monoclinic WSb2S [C2/m], (110) surface, film 12.5 angstroms in thickness / N12 / E_vac − E_CBM 4.20 eV